DFT results

formula & system & functional & remark & result \\
\hline
bridged organosilica glass (SiCOH) with 25% CH2 and 75% O bridges (simulated as Si32C16O48H32) & reaction Si-O + HBr → Si-Br + H-O of one molecule with one Si-O bond, at one 1.62 Å bond picked as typical, with the attacked Si bonded to 4 O, and the leaving O to 2 Si at an angle of 136° to the bond, with the molecule beside it, before it reacts & r2SCAN+rVV10 & the glass is a bond-switching model & atoms-in-molecules (AIM) charge on the Si undergoing attack 3.26 e; atoms-in-molecules (AIM) net charge of the leaving oxygen -1.64 e; net atomic charge of the molecule's Br from Bader analysis -0.28 e; AIM charge on the hydrogen atom being transferred 0.26 e \\
organosilicate glass (SiCOH) with one methyl group to three Si (modelled as Si30C10O55H30) & reaction Si-CH3 + HF → Si-F + CH4 of one molecule with one Si-CH3 bond, at one 1.83 Å bond picked for a low product, with the attacked Si bonded to 3 O and 1 C, and the leaving C to 3 H and 1 Si at angles of 110°, 111° and 112° to the bond, before the molecule comes & r2SCAN+rVV10 & the glass is a bond-switching model & atoms-in-molecules (AIM) charge on the Si undergoing attack 3.15 e; atoms-in-molecules (AIM) net charge of the leaving carbon -0.73 e \\
hydrogenated amorphous silicon nitride (SiN:H) with 20% H (modelled as Si44N62H26) & reaction Si-H + H2 → Si-H + H2 of one molecule with one Si-H bond, at one 1.45 Å bond picked as typical, with the attacked Si bonded to 1 H and 3 N, and the leaving H to 1 Si, at the transition state & r2SCAN+rVV10 & the glass is a bond-switching model; a higher saddle may lie on the way & atoms-in-molecules (AIM) charge on the Si undergoing attack 2.94 e; atoms-in-molecules (AIM) net charge of the leaving hydrogen -0.44 e; net Bader charge on the reacting molecule's attacking H -0.67 e; AIM charge on the hydrogen atom being transferred 0.30 e \\
hydrogenated amorphous silicon carbide (SiC:H) with 42% H (modelled as Si40C44H60) & reaction Si-CH3 + H2 → Si-H + CH4 of one molecule with one Si-CH3 bond, at one 1.88 Å bond picked as typical, with the attacked Si bonded to 4 C, and the leaving C to 3 H and 1 Si at angles of 106°, 108° and 120° to the bond, at the transition state & r2SCAN+rVV10 & the glass is a bond-switching model; other bonds change too & atoms-in-molecules (AIM) charge on the Si undergoing attack 2.79 e; atoms-in-molecules (AIM) net charge of the leaving carbon -0.38 e; net Bader charge on the reacting molecule's attacking H -0.47 e; AIM charge on the hydrogen atom being transferred 0.06 e \\
organosilicate glass (SiCOH) with two methyl groups to three Si (modelled as Si27C18O45H54) & reaction Si-O + NH3 → Si-NH2 + H-O of one molecule with one Si-O bond, at one 1.63 Å bond picked for a low product, with the attacked Si bonded to 3 O and 1 C, and the leaving O to 2 Si at an angle of 138° to the bond, in the product & r2SCAN+rVV10 & the glass is a bond-switching model & atoms-in-molecules (AIM) charge on the Si undergoing attack 3.11 e; atoms-in-molecules (AIM) net charge of the leaving oxygen -1.50 e; net atomic charge of the molecule's N from Bader analysis -1.60 e; AIM charge on the hydrogen atom being transferred 0.65 e \\
hydrogenated amorphous SiCN with 39 atomic percent hydrogen (simulated as Si36N22C28H54) & reaction Si-N + NH3 → Si-NH2 + H-N of one molecule with one Si-N bond, at one 1.77 Å bond picked for a low transition state, with the attacked Si bonded to 2 N and 2 C, and the leaving N to 1 H and 2 Si at angles of 116° and 118° to the bond, in the product & r2SCAN+rVV10 & the glass is a bond-switching model & atoms-in-molecules (AIM) charge on the Si undergoing attack 2.93 e; atoms-in-molecules (AIM) net charge of the leaving nitrogen -1.61 e; net atomic charge of the molecule's N from Bader analysis -1.57 e; AIM charge on the hydrogen atom being transferred 0.44 e \\
amorphous SiO_x (x = 1.75) in a supercell of composition Si40O70 & reaction Si-O + NH3 → Si-NH2 + H-O of one molecule with one Si-O bond, at one 1.63 Å bond picked for a low transition state, with the attacked Si bonded to 4 O, and the leaving O to 2 Si at an angle of 137° to the bond, with the molecule beside it, before it reacts & r2SCAN+rVV10 & the glass is a bond-switching model & atoms-in-molecules (AIM) charge on the Si undergoing attack 3.26 e; atoms-in-molecules (AIM) net charge of the leaving oxygen -1.62 e; net atomic charge of the molecule's N from Bader analysis -1.39 e; AIM charge on the hydrogen atom being transferred 0.49 e \\
Si2N2O (amorphous) & reaction Si-O + HBr → Si-Br + H-O of one molecule with one Si-O bond, at one 1.62 Å bond picked for a low transition state, with the attacked Si bonded to 2 O and 2 N, and the leaving O to 2 Si at an angle of 120° to the bond, with the molecule beside it, before it reacts & r2SCAN+rVV10 & a learned potential made the glass & atoms-in-molecules (AIM) charge on the Si undergoing attack 3.16 e; atoms-in-molecules (AIM) net charge of the leaving oxygen -1.63 e; net atomic charge of the molecule's Br from Bader analysis -0.15 e; AIM charge on the hydrogen atom being transferred 0.13 e \\
amorphous organosilicate dielectric (SiCOH) containing one -CH3 group per silicon atom (simulated as Si22C22O33H66) & reaction Si-O + HF → Si-F + H-O of one molecule with one Si-O bond, at one 1.62 Å bond picked as typical, with the attacked Si bonded to 3 O and 1 C, and the leaving O to 2 Si at an angle of 150° to the bond, before the molecule comes & r2SCAN+rVV10 & the glass is a bond-switching model & atoms-in-molecules (AIM) charge on the Si undergoing attack 3.16 e; atoms-in-molecules (AIM) net charge of the leaving oxygen -1.65 e \\
fluorosilicate glass (SiOF) with 7% F (modelled as Si36F8O68) & reaction Si-F + H2 → Si-H + HF of one molecule with one Si-F bond, at one 1.58 Å bond picked for a low product, with the attacked Si bonded to 1 F and 3 O, and the leaving F to 1 Si, before the molecule comes & r2SCAN+rVV10 & the glass is a bond-switching model & atoms-in-molecules (AIM) charge on the Si undergoing attack 3.28 e; atoms-in-molecules (AIM) net charge of the leaving fluorine -0.85 e \\
amorphous SiOCN with 11% H (modelled as Si40O40N18C10H14) & reaction Si-O + HF → Si-F + H-O of one molecule with one Si-O bond, at one 1.63 Å bond picked for a low transition state, with the attacked Si bonded to 4 O, and the leaving O to 2 Si at an angle of 144° to the bond, in the product & r2SCAN+rVV10 & the glass is a bond-switching model & atoms-in-molecules (AIM) charge on the Si undergoing attack 3.28 e; atoms-in-molecules (AIM) net charge of the leaving oxygen -1.46 e; net atomic charge of the molecule's F from Bader analysis -0.86 e; AIM charge on the hydrogen atom being transferred 0.64 e \\
MgSiO3 (amorphous) & reaction Si-O + H2O → Si-OH + H-O of one molecule with one Si-O bond, at one 1.71 Å bond picked for a low product, with the attacked Si bonded to 4 O, and the leaving O to 2 Si and 1 Mg at angles of 112° and 112° to the bond, in the product & r2SCAN+rVV10 & a learned potential made the glass; other bonds change too & atoms-in-molecules (AIM) charge on the Si undergoing attack 3.22 e; atoms-in-molecules (AIM) net charge of the leaving oxygen -1.48 e; net atomic charge of the molecule's O from Bader analysis -1.55 e; AIM charge on the hydrogen atom being transferred 0.64 e \\